First-principles data

According to DD-r2SCAN, the Hf–C complex (Hf$_{Ga}$–C$_{O}$) in monoclinic Ga$_2$O$_3$ (charge-state-specific ground-state geometry) (remark: not checked against measurements) has a charge-state -1 relaxation volume, Fermi level pinned to the valence band edge of 17.4 Å³, a ΔV$_{rel}$ (q = -1, E$_F$ = E$_C$) of 10.2 Å³, a biaxial strain coefficient of the formation energy ((001) plane, tensile strain positive) in charge state -1, Fermi energy at the valence-band maximum of -326 meV/% and a strain coefficient of the formation energy for uniaxial stress along [100], tension positive, charge state q = -1, E$_F$ = VBM of -82 meV/%.
According to RPBE, ZrN (space group Fm$\bar{3}$m, cubic) (under equibiaxial tensile strain in the (110) plane, relaxed along the normal) has a mean in-plane Cauchy stress at a biaxial strain of 0.8% of 3.53 GPa, a mean in-plane Cauchy stress at a biaxial strain of 2% of 8.44 GPa, a mean in-plane Cauchy stress at a biaxial strain of 4% of 16.0 GPa, a mean in-plane Cauchy stress at a biaxial strain of 6% of 22.8 GPa and a mean in-plane Cauchy stress at a biaxial strain of 8% of 28.4 GPa.
At the r2SCAN+rVV10 level, a 5-atom Mg cluster on single-layer hexagonal BN (lowest-energy 3D or upright configuration) shows a r$_{min}$(Mg-Mg) within the cluster of 2.96 Å, a shortest distance to a surface N atom of 3.45 Å, a sum of the Bader charges of the cluster atoms of 0.16 e, a total Hirshfeld spin moment of the cluster of 0.0 μB and an E$_{adh}$ (vs. isolated cluster at its as-adsorbed geometry, positive if bound) of 0.50 eV.
At the RPBE//rev-vdW-DF2 level, the reaction Al(N(CH3)2)3* → Al(N(CH3)2)2* + N(CH3)2* on Al/Cu-terminated η2-CuAl(001) (axes b < c < a) shows an E$_a$ from the adsorbed reactant of 0.78 eV and an apparent activation energy relative to the gas-phase reactant of -0.56 eV.
According to r2SCAN, Mo substituting for Al at the Σ3 (111)[1$\bar{1}$0] symmetric tilt grain boundary in CsCl-type NiAl (solute coverage of 7.04 nm⁻²) has a minimum Mo-Ni distance of 2.62 Å, a minimum Mo-Al distance of 2.92 Å, a molybdenum solute charge by Bader partitioning of 0.56 e and a Δδ$_n$ (normal expansion, relative to clean GB) of 0.10 Å.
At the PBEsol level, the band of the rock of CH3 bonded to N (the 3rd highest in wavenumber of 4 such; 5 modes per cell) at the reacting site after the step O-SiMe3* + SiH(NMe2)3 → O-SiH(NMe2)2* + SiMe3(NMe2) (earlier: SiMe3(NMe2) binds at O-H and loses NMe2 as HNMe2) on hydroxylated α-cristobalite SiO$_2$(101) (single silanols, 4.9 OH/nm²) (A$_{cell}$ = 1.6 nm²) (remark: not checked against measurements; the product may have lower forms) shows an IR intensity per cell with the field normal to the surface of 79 km/mol.
According to PBE0-D3(BJ)/SMD//B3LYP-D4, aqueous-phase oxidation of the Ge-Ge bond of Ge(OH)$_3$-GeH$_3$ (Ge cluster model) by H$_2$O$_2$ + NH$_3$ (multi-step oxidation pathway, 3 extra explicit waters, 1 mol L⁻¹ pre-associated etchant) (remark: this method missed its lab check; ωB97M-V's barriers for Ge and SiGe are far above those from measured etch rates) has an overall free-energy barrier ΔG‡ (25 °C, largest climb from the reactants or any earlier minimum) of 87.4 kJ mol⁻¹ and a per-bond log10 TST rate (rate in s⁻¹) for 1 M preassociated etchant at T = 25 °C of -2.5.
At the optB88-vdW on rev-vdW-DF2 geometries level, an ordered monolayer of the alcohol C12H26O (R-OH → RO* + H*, R = dodecyl, H* on a surface anion) on clean rutile TiO$_2$(110) (surface density 5.23 molecules per nm², 2 in each cell) (remark: not checked against measurements; sensitive to the slab's thickness; not every molecule is bonded to the surface; protons moved, so the layer isn't quite the equation's product) shows a per-molecule reaction energy ΔE$_r$ (from the uncoated surface and gaseous reactant, ΔE$_r$ < 0 favorable) of -2.34 eV.
At the HSE06 level, the vacancy–Al complex (V$_{O}$–Al$_{Si}$) in ZrSiO$_4$ (space group I4$_1$/amd, tetragonal) (charge 0, spin 1/2, about Cs symmetry, nucleus: Zr with 7 O at 2.09 to 2.23 Å, 3.07 Å from the atom with the most spin) shows a ⁹¹Zr quadrupole coupling constant C$_Q$ of -37.3 MHz, a quadrupole asymmetry parameter of 0.36, a spin-up minus spin-down electron count in the atom's Voronoi cell of 0.111 electrons, a s contribution to the site's PAW-sphere spin magnetisation of 0.006 electrons, a N$_p$↑ − N$_p$↓ in the atom's PAW sphere of 0.003 electrons and a d contribution to the site's PAW-sphere spin magnetisation of 0.049 electrons.
At the r2SCAN level, a Ga atom (neighbours O at 1.82, 1.84 and 1.87 Å; H at 1.58 Å; nearest metal Ga at 3.02 Å; 1.58 Å from the defect) at an O vacancy holding one H (charge +1; as H on metal; the missing O was bonded to 3 Ga; nearest metals Ga at 1.5 Å, Ga at 1.9 Å, Ga at 3.4 Å, Ga at 3.6 Å and Ga at 3.6 Å) in amorphous In-Ga oxide (In:Ga = 1:5) (remark: such values missed their lab check; a learned potential made the glass; includes a lasting rearrangement of the glass) shows a ⁷¹Ga C_Q of -15.8 MHz and a η (EFG) of 0.62.
At the RPBE//rev-vdW-DF2 level, the reaction HfCp(NH)Cl2* → HfCp(NH)Cl* + Cl* on Hf/N-terminated HfN(100) shows an E$_a$ from the adsorbed reactant of 0.07 eV.
At the harmonic transition-state theory on RPBE//rev-vdW-DF2 level, CH$_3$CH(CH$_3$)OH(ads) → CH$_3$CH(CH$_3$)O(ads) + H(ads) on MeCp-covered Ir(111) (1.9 MeCp/nm²) (lateral cell area: 1.61 nm²) (remark: may be too fast, as any rise to the separated fragments isn't counted; the reactant is unbound in this method, so this means little) shows a log10(k$_f$/s⁻¹) at 200 °C of 2.7, a log10(k$_f$/s⁻¹) at 300 °C of 4.3 and a log10(k$_f$/s⁻¹) at 400 °C of 5.4.
According to r2SCAN, one additional B atom incorporated in an amorphous Ru$_{50}$Ta$_{50}$ matrix (in one cell, at the most stable site, with nearby atoms Ru 2.09, Ru 2.12, Ru 2.13, Ta 2.36, Ru 2.44, Ta 2.47, Ta 2.54, Ta 2.81 Å away) (remark: a learned potential made the glass) has a partial charge on boron from Bader analysis of -0.55 e, an est. partial vol. of B of 4.2 Å³ and a maximum atomic displacement in the host (occurring for Ta) of 0.28 Å.
According to harmonic transition-state theory on r2SCAN+rVV10//rev-vdW-DF2, the reaction Ru(CH2CHCHCH2)(PhEt)* → Ru(CH2CHCHCH)(PhEt)* + H* on Ru(0001) precovered with 0.6 PhEt per nm² (1.59 nm² cell, PhEt: ethylbenzene) (remark: the same calculation in rev-vdW-DF2 missed its lab check on clean surfaces' barriers; a bond is so stretched that an adsorbate may be little more than its pieces; may be too fast, as any rise to the separated fragments isn't counted) has a log10(k$_f$/s⁻¹) at 200 °C of 11.9, a log10(k$_f$/s⁻¹) at 300 °C of 12.0 and a log10(k$_f$/s⁻¹) at 400 °C of 12.0.
At the PBEsol on HSE06 geometries level, a Mo-on-Ga substitution (Mo$_{Ga}$) in GaN (charge +2, spin 1/2, about Cs symmetry, nucleus: Ga with 4 N at 1.91 to 2.02 Å, 3.25 Å from the atom with the most spin, mean of 2 alike) shows a ⁶⁹Ga quadrupolar coupling constant C$_Q$ of 26.2 MHz and a spin-up minus spin-down electron count in the atom's Voronoi cell of 0.011 electrons.
At the r2SCAN level, the Te–Cu complex (Te$_{As}$–Cu$_{Ga}$) in GaAs (charge -1, atom: Te with 1 Cu at 2.56 Å and 3 Ga at 2.64 Å, part of the defect) shows a ground-state Bader charge of Te of -0.43 e.